Computed values

With PBEsol, we obtain for LiZr3TaN6 [C2] an elastic shear modulus of 105 GPa and a Young's modulus (Y) of 267 GPa.